First-principles data

| crystal | space group | method | shear modulus [GPa] | Young's modulus [GPa] |
|---|---|---|---|---|
| cubic Co$_{23}$B$_{6}$ (cobalt boride) | Fm-3m | r²SCAN | 82 | 221 |
| orthorhombic InSbTe$_{3}$ | Pnma | r2SCAN+rVV10 | 9 | 24 |